Crystal & Symmetry & Method & Remark & Highest infrared-active longitudinal optical mode frequency [cm⁻¹] \\
\hline
AgZnIrF6 & #163 & r2SCAN & - & 527 \\
Zr2FePdSb2 & #122 & r2SCAN & - & 288 \\
Ruddlesden-Popper Sr2SnO4 & I4/mmm & r2SCAN & - & 775 \\
MnS2O6F2 & #147 & r2SCAN+U+rVV10 and HSE06 & - & 1343 \\
C3H11NO7P2Zn & #2 & r2SCAN and r2SCAN+rVV10 & - & 3252 \\
Ba2ZrVO6 & #139 & r2SCAN+U and HSE06 & - & 744 \\
Ba2ZrSe4 & #139 & r2SCAN and r2SCAN+rVV10 & - & 307 \\
CuSc2B4O10 & #14 & r2SCAN and HSE06 & - & 1306 \\
Ag2BeSiTe4 & #82 & r2SCAN and r2SCAN+rVV10 & - & 448 \\
OsSbTe & P21/c & r2SCAN & - & 249 \\
ScGaS3 & #62 & r2SCAN & - & 415 \\
Rb2CO3 & #14 & r2SCAN & - & 1493 \\
AgSbTeO6 & #163 & r2SCAN & - & 678 \\
Gd3ZnAlS7 & P63 & r2SCAN and HSE06 & - & 485 \\
Pb2ZrTiO6 & R3m & r2SCAN & has imaginary modes & 802 \\
PdTeI2 & P-1 & r2SCAN and r2SCAN+rVV10 & - & 205 \\
gillespite (BaFeSi4O10) & - & r2SCAN+U and HSE06 & - & 1285 \\
urusovite (CuAlO(AsO4)) & - & r2SCAN and HSE06 & - & 1019 \\
Cr2F7 & Imma & r2SCAN+U and HSE06 & - & 815 \\
Co3MnTe4 & #215 & r2SCAN+U and PBEsol+U & - & 223 \\
C8H10MnN12 & #2 & r2SCAN+rVV10 and HSE06 & - & 3536 \\
SrB2C2 & I4/mcm & r2SCAN & - & 1220 \\
MgV2O2F8 & #12 & r2SCAN and r2SCAN+rVV10 & - & 1144 \\
Mn(HSO4)2 & #14 & r2SCAN+U and HSE06 & - & 3334 \\
ScSnNbO6 & #102 & r2SCAN & - & 785 \\
Li6UO6 & #166 & r2SCAN & - & 737 \\
BiSnBS4 & #4 & r2SCAN and r2SCAN+rVV10 & - & 900 \\
CaP6N12H4 & #64 & r2SCAN & - & 3418 \\
Ba2CrWO6 & #139 & r2SCAN+U and HSE06 & - & 735 \\
Cu2InGaS4 & #82 & r2SCAN & - & 365 \\
K2ThF6 & #189 & r2SCAN & - & 440 \\
GdFeO3-type YTiO3 & - & PBEsol+U & - & 684 \\